With PET-OMat-S+D3(BJ) (machine-learned potential), we obtain for ordered Hf0.6Zr0.4S2 (C2/m, No. 12) (+1% [010] uniaxial strain) an elastic strain energy of 0.802 meV per atom and an axial stress under uniaxial loading (tensile positive) of 1.204 GPa.
With PET-MAD-S 1.6 (machine-learned potential), we obtain for β-BaCu2S2 (-1% [100] uniaxial strain) an elastic strain energy of 0.751 meV per atom and an axial stress under uniaxial loading (tensile positive) of -1.282 GPa.
With MACE-MPA-0 (machine-learned potential), we obtain for hexagonal close-packed Pt ((0001) plane strained biaxially by +4.5%, remaining dimensions unchanged) an elastic strain energy of 86.98 meV per atom and an average in-plane stress (tensile positive) of 17.22 GPa.
Calculations on ordered CdSe0.5Te0.5 (Cm, No. 8) (biaxially strained by -1% in the (001) plane) with PET-OMAD-S (machine-learned potential) yield an elastic strain energy of 1.483 meV per atom and an average in-plane stress (tensile positive) of -0.780 GPa.
With LDA, we obtain for ordered Si0.5Ge0.5 (Ama2, No. 40) (applied [001]–[010] shear of +4.5%) an elastic strain energy of 9.648 meV per atom and a shear component of the stress tensor of 3.322 GPa.
Calculations on wurtzite InSb (P63mc) (+0.8% uniaxial strain along [1-100]) with PET-OMat-S (machine-learned potential) yield an elastic strain energy of 0.393 meV per atom and an axial stress under uniaxial loading (tensile positive) of 0.420 GPa.
Calculations on Cd7 S4 Te4 Zn1 (R3m, No. 160) (+1% [0001] uniaxial strain) with Stillinger-Weber (force field) yield an elastic strain energy of 0.683 meV per atom and an axial stress under uniaxial loading (tensile positive) of 0.775 GPa.
With PBEsol, we obtain for Li1 Na1 O1 (P4/nmm, No. 129) (biaxially strained by -1.6% in the (001) plane) an elastic strain energy of 2.362 meV per atom and an average in-plane stress (tensile positive) of -2.011 GPa.
Calculations on Ti3AlC2 (P63/mmc) (-1% biaxial strain in the (0001) plane) with r2SCAN yield an elastic strain energy of 3.498 meV per atom and an average in-plane stress (tensile positive) of -4.390 GPa.
With r2SCAN, we obtain for KF (Fm-3m) (+2.4% biaxial strain in the (001) plane, other dimensions held) an elastic strain energy of 4.420 meV per atom and an average in-plane stress (tensile positive) of 1.882 GPa.
With non-SCC DFTB (tight binding), we obtain for beta-tridymite SiO2 (biaxially strained by -0.8% in the (10-10) plane) an elastic strain energy of 1.563 meV per atom and an average in-plane stress (tensile positive) of -1.929 GPa.
With rev-vdW-DF2, we obtain for Ge7 Se5 Sn1 Te3 (Pm, No. 6) (biaxially strained by +1.5% in the (001) plane) an elastic strain energy of 3.024 meV per atom and an average in-plane stress (tensile positive) of 1.264 GPa.
With PBE+D3(BJ), we obtain for Li2 O1 (Fm-3m, No. 225) (biaxially strained by +1% in the (111) plane) an elastic strain energy of 0.964 meV per atom and an average in-plane stress (tensile positive) of 1.994 GPa.
Calculations on Bi1 Li6 Sb1 (R-3m, No. 166) (biaxially strained by +1% in the (0001) plane) with PET-OMAD-S+D3(BJ) (machine-learned potential) yield an elastic strain energy of 1.060 meV per atom and an average in-plane stress (tensile positive) of 1.008 GPa.
With rigid-ion Morse (force field), we obtain for Ge1 Mg1 O3 (C2/m, No. 12) (biaxially strained by +2% in the (001) plane) an elastic strain energy of 6.936 meV per atom and an average in-plane stress (tensile positive) of 4.883 GPa.
Calculations on a 2D form of Pt1 S1 Se1 (+3% in-plane biaxial strain) with GFN1-xTB (tight binding) yield an elastic strain energy of 15.42 meV per atom and a mean in-plane stress (σxx + σyy)/2 (negative in compression) of 2.045 N/m.
Calculations on Ba2 O6 Ti1 Zr1 (P4/mmm, No. 123) (-2% [110] uniaxial strain) with PBE yield an elastic strain energy of 4.592 meV per atom and an axial stress under uniaxial loading (tensile positive) of -5.026 GPa.
With EAM (force field), we obtain for Pt2NiCu9 (P4/mmm) (-2% biaxial strain in the (110) plane) an elastic strain energy of 8.429 meV per atom and an average in-plane stress (tensile positive) of -5.933 GPa.
With r²SCAN+rVV10, we obtain for ε-FeSi (P2_13, No. 198) (biaxially strained by -2% in the (111) plane) an elastic strain energy of 15.62 meV per atom and an average in-plane stress (tensile positive) of -12.04 GPa.
With PET-OMAD-S (machine-learned potential), we obtain for N3 Nb1 Ta1 Zr1 (Imm2, No. 44) (biaxially strained by +1.2% in the (001) plane) an elastic strain energy of 4.431 meV per atom and an average in-plane stress (tensile positive) of 5.221 GPa.
With PET-OMat-S+D3(BJ) (machine-learned potential), we obtain for a sheet of Hf2TiS3Se3 (+3% biaxial strain in its plane) an elastic strain energy of 17.15 meV per atom and a mean in-plane stress (σxx + σyy)/2 (negative in compression) of 2.339 N/m.
With PBE, we obtain for MgZn3Se4 (P3m1) (+3% biaxial strain in the (0001) plane) an elastic strain energy of 12.53 meV per atom and an average in-plane stress (tensile positive) of 2.941 GPa.
With PET-MAD-S 1.6 (machine-learned potential), we obtain for a 2D form of Se2 Ta1 (in-plane uniaxial ε = -2%, ⊥ shortest lattice translation) an elastic strain energy of 2.901 meV per atom and a σ2D (uniaxial, tensile positive) of -1.361 N/m.
With GFN1-xTB (tight binding), we obtain for S1 Se1 W1 (P-6m2, No. 187) ((0001) plane strained biaxially by +4.5%, remaining dimensions unchanged) an elastic strain energy of 46.63 meV per atom and an average in-plane stress (tensile positive) of 8.536 GPa.
With PET-OMat-S (machine-learned potential), we obtain for Ir1 Pt1 Si2 (P2_1/m, No. 11) (biaxially strained by -1.2% in the (001) plane) an elastic strain energy of 4.730 meV per atom and an average in-plane stress (tensile positive) of -4.408 GPa.
With LDA, we obtain for Ge2 O6 Sn1 Zr1 (R3m, No. 160) (biaxially strained by +2% in the (10-10) plane) an elastic strain energy of 5.517 meV per atom and an average in-plane stress (tensile positive) of 3.383 GPa.
With SevenNet-l3i5 (machine-learned potential), we obtain for Au2SrSnO4 (P-3m1) (+3.6% biaxial strain in the (10-10) plane) an elastic strain energy of 17.44 meV per atom and an average in-plane stress (tensile positive) of 4.245 GPa.
With EAM (force field), we obtain for Fe1 Ni3 (R-3m, No. 166) (biaxially strained by -0.5% in the (11-20) plane) an elastic strain energy of 0.770 meV per atom and an average in-plane stress (tensile positive) of -2.316 GPa.
Calculations on cubic LiI (biaxially strained by -2% in the (001) plane) with MACE-MPA-0+D3(BJ) (machine-learned potential) yield an elastic strain energy of 3.274 meV per atom and an average in-plane stress (tensile positive) of -1.085 GPa.
Calculations on Fe1 Ge2 Mn1 (P2_1, No. 4) (-0.8% [100] uniaxial strain) with PET-OMat-S (machine-learned potential) yield an elastic strain energy of 0.464 meV per atom and an axial stress under uniaxial loading (tensile positive) of -1.417 GPa.
Calculations on ordered Sn0.2Si0.8 (Cm, No. 8) (biaxially strained by -1.2% in the (001) plane) with PBEsol yield an elastic strain energy of 3.490 meV per atom and an average in-plane stress (tensile positive) of -2.107 GPa.
With SevenNet-0 (machine-learned potential), we obtain for Br3 Cl3 Cs2 Pb2 (Pmmm, No. 47) (+1.6% [010] uniaxial strain) an elastic strain energy of 1.270 meV per atom and an axial stress under uniaxial loading (tensile positive) of 0.617 GPa.